Calculated properties

* orthorhombic PdNiSi2(010) (Pmn21), 5.4 Å film: PBE vacuum work function 4.8 eV
* trigonal MoSeTe (P3m1): rev-vdW-DF2 cell parameter a 3.418 Å, c-axis length 27.07 Å
* monoclinic Al4N3P (Pm), Si incorporated on the N sublattice (site 1 of 3), under +1.5% of biaxial strain in the (001) plane (on the ordered crystal's own axes), 1 in 12: HSEsol calculated widest band gap in the vicinity of the Fermi level 1.267 eV, calculated electronic gap between occupied and empty levels 0.000 eV
* BaSi (Cmcm): PBE mean density of states in a window of roughly ±0.2 eV centred on E_F 0.320 states/eV per atom